a-InGaO (In:Ga = 1:1), O atom (neighbours Ga at 1.87 Å (which has 5 O), In at 2.09 Å (5 O), In at 2.12 Å (5 O); 2.28 Å from the defect) at an O vacancy (charge +2; the missing O was bonded to 2 In and 2 Ga; nearest metals Ga at 2.0 Å, Ga at 2.1 Å, In at 2.4 Å, In at 2.5 Å and Ga at 3.2 Å), broadening = 1 eV, energy calibrated to expt. ZnO peak by r²SCAN with a full core hole (remark: such values missed their lab check; a learned potential made the glass) => onset of the O K-edge absorption (where the cross-section reaches 0.25 Mb) 531.74 eV, centroid of the O K-edge absorption (over 528 to 548 eV) 538.28 eV, peak energy of the O K-edge absorption (1st of 2 peaks) 533.7 eV, peak energy of the O K-edge absorption (2nd of 2 peaks) 539.7 eV
a-InZnO (In:Zn = 5:1), O atom (of those within 4 Å) whose 1s level changes most at an O vacancy (charge +2) by LAK with a full core hole on r²SCAN geometries (remark: such values missed their lab check; a learned potential made the glass; some sites aren't minima in HSE06; some sites include a lasting rearrangement of the glass) => onset of the O K-edge absorption (where the cross-section reaches 0.25 Mb, with 1 eV broadening, calibrated to ZnO's measured peak, mean over the 8 sites where it's bonded to 3 In and 1 Zn) 531.27 eV, onset of the O K-edge absorption (where the cross-section reaches 0.25 Mb, with 1 eV broadening, calibrated to ZnO's measured peak, mean over the 13 sites where it's bonded to 4 In) 531.26 eV, centroid of the O K-edge absorption (over 528 to 548 eV, with 1 eV broadening, calibrated to ZnO's measured peak, mean over 34 sites) 538.15 eV, centroid of the O K-edge absorption (over 528 to 548 eV, with 1 eV broadening, calibrated to ZnO's measured peak, lowest of 34 sites) 537.57 eV, centroid of the O K-edge absorption (over 528 to 548 eV, with 1 eV broadening, calibrated to ZnO's measured peak, highest of 34 sites) 538.64 eV, scatter (1σ) of the centroid of the O K-edge absorption (over 34 sites) 0.25 eV
amorphous In-Ga-Zn oxide (In:Ga:Zn = 2:1:3), O atom (neighbours Zn at 1.86 Å (which has 3 O), In at 2.15 Å (6 O), In at 2.17 Å (6 O), In at 2.31 Å (5 O); 2.54 Å from the defect) at an O vacancy (charge 0; the missing O was bonded to 2 In, 1 Ga and 1 Zn; nearest metals Ga at 1.7 Å, In at 2.1 Å, In at 2.4 Å, Zn at 2.7 Å and Zn at 2.9 Å), 1 eV broadening, energy scale calibrated to ZnO's measured peak by LAK with a full core hole on r²SCAN geometries (remark: such values missed their lab check; a learned potential made the glass; it may ionize in a larger cell) => onset of the O K-edge absorption (where the cross-section reaches 0.25 Mb) 531.62 eV, centroid of the O K-edge absorption (over 528 to 548 eV) 538.57 eV, peak energy of the O K-edge absorption (1st of 3 peaks) 534.0 eV, peak energy of the O K-edge absorption (2nd of 3 peaks) 536.8 eV, peak energy of the O K-edge absorption (3rd of 3 peaks) 541.6 eV
a-InZnO (In:Zn = 2:1), O atom (neighbours In at 2.12 Å (which has 5 O), In at 2.16 Å (6 O), In at 2.18 Å (5 O), In at 2.24 Å (5 O)), sample 2, generated by quenching, no defect introduced, smeared by 1 eV, energy axis anchored to the peak position measured for ZnO by r²SCAN with half a core hole (remark: such values missed their lab check; a learned potential made the glass) => onset of the O K-edge absorption (where the cross-section reaches 0.25 Mb) 531.69 eV, centroid of the O K-edge absorption (over 528 to 548 eV) 538.39 eV, peak energy of the O K-edge absorption (1st of 3 peaks) 533.7 eV, peak energy of the O K-edge absorption (2nd of 3 peaks) 539.1 eV, peak energy of the O K-edge absorption (3rd of 3 peaks) 541.5 eV
amorphous In-Zn oxide (In:Zn = 1:2), mean spectrum of 8 random O atoms, defect-free, quenched sample 7, 1 eV broadening, energy scale calibrated to ZnO's measured peak by r²SCAN with half a core hole (remark: such values missed their lab check; a learned potential made the glass) => onset of the O K-edge absorption (where the cross-section reaches 0.25 Mb) 531.51 eV, centroid of the O K-edge absorption (over 528 to 548 eV) 538.53 eV, peak energy of the O K-edge absorption (1st of 2 peaks) 535.0 eV, peak energy of the O K-edge absorption (2nd of 2 peaks) 537.6 eV
amorphous InGaZnO4 of low density (4.75 g/cm³), O atom (neighbours Ga at 1.86 Å (which has 4 O), Zn at 2.00 Å (3 O), Zn at 2.06 Å (4 O), In at 2.32 Å (6 O)), defect-free, quenched sample 8, 1 eV broadening, energy scale calibrated to ZnO's measured peak by LAK with a full core hole on r²SCAN geometries (remark: such values missed their lab check; a learned potential made the glass) => onset of the O K-edge absorption (where the cross-section reaches 0.25 Mb) 532.00 eV, centroid of the O K-edge absorption (over 528 to 548 eV) 538.47 eV, peak energy of the O K-edge absorption (the only peak) 537.7 eV
a-InGaO (In:Ga = 1:2), O atom (neighbours Ga at 1.89 Å (which has 5 O), In at 2.06 Å (5 O), In at 2.13 Å (5 O)), sample 5, generated by quenching, no defect introduced, smeared by 1 eV, energy axis anchored to the peak position measured for ZnO by LAK with a full core hole on r²SCAN geometries (remark: such values missed their lab check; a learned potential made the glass) => onset of the O K-edge absorption (where the cross-section reaches 0.25 Mb) 531.95 eV, centroid of the O K-edge absorption (over 528 to 548 eV) 538.35 eV, peak energy of the O K-edge absorption (1st of 2 peaks) 535.9 eV, peak energy of the O K-edge absorption (2nd of 2 peaks) 538.9 eV
amorphous InGaZnO_x (In/Ga/Zn molar ratio 3/1/2), O atom (neighbours Ga at 1.83 Å (which has 4 O), Zn at 1.97 Å (4 O), In at 2.05 Å (5 O), Zn at 2.42 Å (6 O)), sample 6, generated by quenching, no defect introduced, smeared by 1 eV, energy axis anchored to the peak position measured for ZnO by LAK with a full core hole on r²SCAN geometries (remark: such values missed their lab check; a learned potential made the glass) => onset of the O K-edge absorption (where the cross-section reaches 0.25 Mb) 532.13 eV, centroid of the O K-edge absorption (over 528 to 548 eV) 538.67 eV, peak energy of the O K-edge absorption (1st of 2 peaks) 535.2 eV, peak energy of the O K-edge absorption (2nd of 2 peaks) 541.1 eV
a-GaZnO (Ga:Zn = 1:1), O atom (neighbours Ga at 1.83 Å (which has 4 O), Ga at 1.86 Å (4 O), Zn at 1.91 Å (4 O)), sample 7, generated by quenching, no defect introduced, smeared by 1 eV, energy axis anchored to the peak position measured for ZnO by LAK with a full core hole on r²SCAN geometries (remark: such values missed their lab check; a learned potential made the glass) => onset of the O K-edge absorption (where the cross-section reaches 0.25 Mb) 532.86 eV, centroid of the O K-edge absorption (over 528 to 548 eV) 538.83 eV, peak energy of the O K-edge absorption (1st of 2 peaks) 534.9 eV, peak energy of the O K-edge absorption (2nd of 2 peaks) 546.4 eV
amorphous In-Ga-Zn oxide (In:Ga:Zn = 4:2:3), O atom (neighbours Zn at 2.03 Å (which has 4 O), Zn at 2.09 Å (4 O), In at 2.10 Å (6 O), In at 2.20 Å (6 O)), defect-free, quenched sample 5, 1 eV broadening, energy scale calibrated to ZnO's measured peak by r²SCAN with a full core hole (remark: such values missed their lab check; a learned potential made the glass) => onset of the O K-edge absorption (where the cross-section reaches 0.25 Mb) 531.78 eV, centroid of the O K-edge absorption (over 528 to 548 eV) 538.24 eV, peak energy of the O K-edge absorption (1st of 2 peaks) 533.8 eV, peak energy of the O K-edge absorption (2nd of 2 peaks) 538.2 eV
amorphous InGaZnO_x (In/Ga/Zn molar ratio 1/4/1), O atom (neighbours Ga at 1.91 Å (which has 5 O), Ga at 1.97 Å (6 O), Ga at 2.02 Å (5 O), Zn at 2.17 Å (5 O)), sample 7, generated by quenching, no defect introduced, smeared by 1 eV, energy axis anchored to the peak position measured for ZnO by r²SCAN with a full core hole (remark: such values missed their lab check; a learned potential made the glass) => onset of the O K-edge absorption (where the cross-section reaches 0.25 Mb) 532.49 eV, centroid of the O K-edge absorption (over 528 to 548 eV) 538.99 eV, peak energy of the O K-edge absorption (1st of 2 peaks) 535.3 eV, peak energy of the O K-edge absorption (2nd of 2 peaks) 540.3 eV
amorphous In-Ga-Zn oxide (In:Ga:Zn = 5:1:6), O atom (neighbours Ga at 1.81 Å (which has 4 O), Zn at 2.13 Å (4 O), In at 2.18 Å (6 O), In at 2.30 Å (6 O)), defect-free, quenched sample 7, rearranged to a lower form, 1 eV broadening, energy scale calibrated to ZnO's measured peak by r²SCAN with a full core hole (remark: such values missed their lab check; a learned potential made the glass) => onset of the O K-edge absorption (where the cross-section reaches 0.25 Mb) 532.33 eV, centroid of the O K-edge absorption (over 528 to 548 eV) 538.59 eV, peak energy of the O K-edge absorption (1st of 2 peaks) 534.0 eV, peak energy of the O K-edge absorption (2nd of 2 peaks) 540.5 eV